amorphous Ga-Zn oxide (Ga:Zn = 5:1), Ga atom (neighbours O at 1.83, 1.87, 1.90 and 1.91 Å; nearest metal Ga at 2.91 Å; 1.85 Å from the defect) at an O vacancy (charge +1; the missing O was bonded to 3 Ga; nearest metals Ga at 1.7 Å, Ga at 1.9 Å, Ga at 2.1 Å, Ga at 2.8 Å and Zn at 3.1 Å); LAK on r²SCAN geometries (remark: not checked against measurements; a learned potential made the glass; the isotropic part lacks core polarization; this form is never the stable one in HSE06); isotropic ⁶⁹Ga hyperfine coupling: 191 MHz; principal ⁶⁹Ga hyperfine value (smallest in size): 168 MHz; principal ⁶⁹Ga hyperfine value (middle in size): 171 MHz; principal ⁶⁹Ga hyperfine value (largest in size): 233 MHz
low-density amorphous InGaZnO<sub>4</sub> (5.53 g/cm³), Ga atom (neighbours O at 1.82, 1.84, 1.85 and 1.86 Å; nearest metal Zn at 2.72 Å), quenched structure 2, no defects; r²SCAN ΔSCF (remark: not checked against measurements; a learned potential made the glass); core-level Ga 2p binding-energy shift (relative to its element's mean in the defect-free film): 0.03 eV
methylated amorphous SiO<sub>2</sub> with 2.8 Si-CH<sub>3</sub>/nm² and 1.4 OH/nm² (model of SiOCH), SiH2I2 adsorbed on a full inhibitor layer of (dimethylamino)trimethylsilane (bound by SiMe3(NMe2) + H* → SiC3H9* + C2H7N; 0.7 per nm²), cell footprint 1.45 nm², gas pressure set to 10 Pa; transition-state theory on HSE06-D3(BJ)//r²SCAN+rVV10 (remark: not checked against measurements; one patch of a glass that a learned potential made; the slab may have a lower form; with estimated vibrations); log10 of the equilibrium fractional coverage by the intact molecule, ignoring reactions (400 °C): -8.0
non-crystalline silicon oxycarbide containing 9 atom % C but no H (simulation cell Si<sub>42</sub>C<sub>10</sub>O<sub>64</sub>), reaction Si-C + H2 → Si-H + H-C of one molecule with one Si-C bond, at one 1.89 Å bond picked as typical, with the attacked Si bonded to 3 O and 1 C, and the leaving C to 4 Si at angles of 107°, 114° and 117° to the bond, before the molecule comes; r²SCAN+rVV10 (remark: the glass is a bond-switching model); Bader charge of the attacked Si: 3.14 e; Bader charge of the leaving C: -2.74 e
the gas-phase dissociation MoMeCl2 → MoCl2 + CH3; ωB97M-V//ωB97X-D3(BJ) (remark: not checked against measurements); bond dissociation energy at 0 K: 2.46 eV
Pt_4 cluster supported on a MoS<sub>2</sub> monolayer, no reaction with the surface; rev-vdW-DF2 (remark: the same calculation in r2SCAN+rVV10 missed its lab check); energy of the heaped or upright form less the flat-lying form: -1.31 eV
Ir (Fm-3m), free-standing [111] NW (diameter 0.92 nm), 31 atoms per period; PBEsol on rescaled r²SCAN geometries (remark: this method missed its lab check on elements' work functions); work function: 5.25 eV
the gas-phase reaction LaI3 + H2O → LaI2(OH) + HI; CCSD(T)//PBE0-D3(BJ) (remark: not checked against measurements; the saddle lies below the separated products; the reactants first form a complex; the barrier from the reactants' complex may be much higher); activation enthalpy at 298 K (one step, from separated reactants): -9.3 kJ/mol
pristine Ru(0001), one impact of a neutral 25 eV Ar atom, θ<sub>i</sub> = 0° from the normal, aim point 0.1 Å off the center of the widest top-layer gap, impact parameter b = 1.46 Å (top Ru) and 1.58 Å (top Ru), T<sub>slab</sub> = 0 K, depth = 0 at the topmost host atom, positive downward; r²SCAN molecular dynamics (remark: one trajectory, not a mean); kinetic energy of the projectile (at 1.2 fs): 25.04 eV; kinetic energy of the projectile (at 7.1 fs): 24.98 eV; kinetic energy of the projectile (at 13 fs): 24.62 eV; kinetic energy of the projectile (at 19 fs): 23.19 eV; kinetic energy of the projectile (at 25.4 fs): 18.30 eV; kinetic energy of the projectile (at 31.5 fs): 8.81 eV
gas-phase reaction ZnH(SMe) → Zn + MeSH; ωB97M-V//PBE0-D3(BJ) (remark: not checked against measurements; spin-contaminated); activation enthalpy at 298 K (one step): 265.6 kJ/mol; Gibbs energy of activation at 298 K and 1 bar (one step): 265 kJ/mol; Gibbs energy of activation at 500 K and 1 bar (one step): 264 kJ/mol; Gibbs energy of activation at 700 K and 1 bar (one step): 264 kJ/mol
bare Mo(110), N atom (in NH2; bonded to 2 H, and to 2 Mo of the surface) of the adsorbed product of the step NH3 → NH2* + H* (NH3 dissociates at a bond to H), coverage 0.89 per nm²; r²SCAN+rVV10 (remark: the product may have lower forms); bond length N-H: 1.02 Å; shortest bond length N-Mo (to the surface): 2.16 Å; longest bond length N-Mo (to the surface): 2.17 Å; height above the adsorbate-free surface's top heavy atom: 1.8 Å
gas-phase dissociative electron attachment e⁻ + Hf(MeCp)Me(OMe) → Hf(MeCp)(OMe) + CH3⁻; B2GP-PLYP-D3(BJ)//ωB97X-D3(BJ) (remark: not checked against measurements); thermochemical threshold energy at 0 K: 3.15 eV
a shorted capacitor of polar (Pca21) HfO2 (001) between W-ended WN(0001) electrodes, 8 cation planes thick, NiAs-type WN strained to fit the film, abrupt single-domain model, polarization counted from cubic fluorite; PBEsol with a finer k-mesh on r²SCAN+rVV10 geometries (remark: the same calculation in HSE06 missed its lab check; the electrode is strained by up to 6.7%); electron barrier (interface that the polarization points away from): 1.37 eV; electron barrier (interface that the polarization points toward): 1.78 eV; hole barrier (interface that the polarization points away from): 3.02 eV; hole barrier (interface that the polarization points toward): 2.62 eV
gas-phase reaction Mo(NtBu)2Et2 → Mo(NtBu)2Et + Et; a collision-limit estimate on PBE0-D3(BJ) (remark: not checked against measurements); log10 of an upper bound on the high-pressure rate constant in s⁻¹ (200 °C): -8.0; log10 of an upper bound on the high-pressure rate constant in s⁻¹ (300 °C): -3.1; log10 of an upper bound on the high-pressure rate constant in s⁻¹ (400 °C): 0.3
gaseous bis(cyclopentadienyl)dimethylzirconium (ZrCp2Me2), C atom (bonded to 3 H and Zr; one of 2 alike), isolated gas-phase molecule; RPBE ΔSCF on r²SCAN+rVV10 geometries (remark: its lab check passed, but lacked some of these elements); core-level C 1s binding energy (from the vacuum level, calibrated to one measured line): 288.37 eV; core-level C 1s binding-energy shift (relative to C bonded to 4 H in gaseous CH4): -2.47 eV
Cu2TiAl (Fm-3m), r2SCAN structure; HSE06; ballistic conductance per area (across the (001) plane): 0.602 ×10¹⁵ S/m²; ballistic conductance per area (across the (110) plane): 0.643 ×10¹⁵ S/m²; ballistic conductance per area (across the (111) plane): 0.688 ×10¹⁵ S/m²